Computed values

1. film of monoclinic bismuth dioxide (111) on trigonal tin diselenide (0001): r2SCAN+rVV10 with HSE06 band edges valence band offset E$_{v}$(BiO$_{2}$) − E$_{v}$(SnSe$_{2}$) -0.903 eV, conduction band offset E$_{c}$(BiO$_{2}$) − E$_{c}$(SnSe$_{2}$) 0.137 eV